Compound  Space group  Case  Method  Remark  Result
tetragonal IrRuTiW  P4mm, #99  -  DFT-r2SCAN  -  electronic density of states near the Fermi level (within about 0.2 eV) 0.878 states/eV per atom; mean Fermi speed 3.028 10⁵ m/s; ħω_p (directional average) 4.432 eV; in-plane Drude plasma frequency 5.156 eV; c-axis unscreened plasma energy 2.402 eV; direction-averaged ρλ 9.942 10⁻¹⁶ Ω m²
tetragonal C2NTi2V  I4mm, #107  -  DFT-r2SCAN  -  electronic density of states near the Fermi level (within about 0.2 eV) 0.417 states/eV per atom; polycrystalline shear modulus in the Voigt-Reuss-Hill approximation 211.9 GPa; isotropic Young's modulus in the Voigt–Reuss–Hill (VRH) scheme 511.2 GPa; C11 581.9 GPa; C12 171.7 GPa; C13 138.8 GPa
B2 CuPd  Pm-3m, #221  -1% uniaxial strain along [110]  DFT (LDA)  doubtful  electronic density of states near the Fermi level (within about 0.2 eV) 0.705 states/eV per atom
tetragonal Ni2ScSi2  I4/mmm, #139  -  DFT-PBEsol  -  electronic density of states near the Fermi level (within about 0.2 eV) 0.695 states/eV per atom; polycrystalline shear modulus in the Voigt-Reuss-Hill approximation 64.79 GPa; isotropic Young's modulus in the Voigt–Reuss–Hill (VRH) scheme 170.7 GPa; C11 226.7 GPa; C12 85.21 GPa; C13 137.1 GPa
NaCl-type scandium arsenide  -  -  DFT-PBEsol  -  electronic density of states near the Fermi level (within about 0.2 eV) 0.137 states/eV per atom; polycrystalline shear modulus in the Voigt-Reuss-Hill approximation 58.12 GPa; isotropic Young's modulus in the Voigt–Reuss–Hill (VRH) scheme 144.4 GPa; C11 215.2 GPa; C12 32.20 GPa; C44 42.53 GPa
AlB2-type vanadium diboride  P6/mmm, #191  at 5 GPa  DFT (LDA)  -  electronic density of states near the Fermi level (within about 0.2 eV) 0.376 states/eV per atom; mean Fermi speed 5.165 10⁵ m/s; ħω_p (directional average) 6.306 eV; in-plane Drude plasma frequency 6.018 eV; c-axis unscreened plasma energy 6.847 eV; direction-averaged ρλ 6.959 10⁻¹⁶ Ω m²
alpha-tin  Fd-3m, #227  -  r2SCAN+rVV10  -  electronic density of states near the Fermi level (within about 0.2 eV) 0.028 states/eV per atom
rhombohedral ordered Ga0.5Al0.5As  R-3m, #166  -  r2SCAN+rVV10  -  electronic density of states near the Fermi level (within about 0.2 eV) 0.483 states/eV per atom; mean Fermi speed 7.293 10⁵ m/s
hexagonal close-packed yttrium  -  -1.5% biaxial strain in the (11-20) plane  PBEsol+SOC  -  electronic density of states near the Fermi level (within about 0.2 eV) 1.895 states/eV per atom; mean Fermi speed 2.675 10⁵ m/s
rhombohedral CoO2Pt  R-3m, #166  +4.5% biaxial strain in the (0001) plane, other dimensions held  DFT-PBE  -  electronic density of states near the Fermi level (within about 0.2 eV) 0.176 states/eV per atom; mean Fermi speed 5.906 10⁵ m/s
gray antimony (Sb)  -  +2% biaxial strain in the (10-10) plane, other dimensions held  DFT-r2SCAN  doubtful  electronic density of states near the Fermi level (within about 0.2 eV) 0.059 states/eV per atom; ħω_p (directional average) 1.812 eV
gamma-titanium aluminide  P4/mmm, #123  -2.4% uniaxial strain along [110]  DFT-PBE  -  electronic density of states near the Fermi level (within about 0.2 eV) 0.902 states/eV per atom; mean Fermi speed 3.734 10⁵ m/s
B2 RhY  -  -  r2SCAN+SOC  -  electronic density of states near the Fermi level (within about 0.2 eV) 0.495 states/eV per atom; mean Fermi speed 5.128 10⁵ m/s
cubic Cu2HfIn  Fm-3m, #225  -  MS2  -  electronic density of states near the Fermi level (within about 0.2 eV) 0.309 states/eV per atom; mean Fermi speed 7.601 10⁵ m/s
Cu3Au-type Pt3Sn  -  +2% biaxial strain in the (001) plane, other dimensions held  DFT (LDA)  -  electronic density of states near the Fermi level (within about 0.2 eV) 0.298 states/eV per atom; mean Fermi speed 3.025 10⁵ m/s
tetragonal diplatinum silicide  I4/mmm, #139  +1% biaxial strain in the (001) plane, other dimensions held  DFT-PBEsol  -  electronic density of states near the Fermi level (within about 0.2 eV) 0.265 states/eV per atom; mean Fermi speed 9.972 10⁵ m/s; ħω_p (directional average) 7.157 eV; in-plane Drude plasma frequency 6.005 eV; c-axis unscreened plasma energy 9.031 eV; direction-averaged ρλ 10.74 10⁻¹⁶ Ω m²